Computed values

Q: What does LDA give for Cu2NiTa (P4mm, no. 99)?
A: The electronic density of states near the Fermi level (within about 0.2 eV) is 0.506 states/eV per atom and the average vF is 4.589 10⁵ m/s.

Q: What does vdW-DF-cx give for Cu3Au-type Pt3Ge?
A: The electronic density of states near the Fermi level (within about 0.2 eV) is 0.384 states/eV per atom and the average vF is 3.236 10⁵ m/s.

Q: What does rVV10 give for VSbO5 (P4/nmm, no. 129) (remark: doubtful: it relaxed to a cell whose proportions differ from the given one's by over 8%)?
A: The bulk modulus is 72 GPa.

Q: What does HSE06 give for chalcopyrite NaPN2 (I-42d, no. 122)?
A: The calculated energy band gap is 6.16 eV.